Computed values

Compound & Space group & Theory & E$_{form}$ [eV atom⁻¹] & experimental value \\
\hline
paraelectric LiNbO3 & R-3c & PW91 & -2.7 & LiNbO3 (hexagonal, R3c): formation enthalpy = -1365.2 kJ/mol, or -2.8299 eV/atom (298 K) \\
monoclinic K$_2$Mn$_3$GaO$_8$ & C2/m & PBE+U & -1.8 & - \\
orthorhombic CoCu$_2$Al$_2$ & Imm2 & DFT-PBEsol & -0.2 & - \\
ZrSnTe4 & P2/m & optB88-vdW & -0.5 & - \\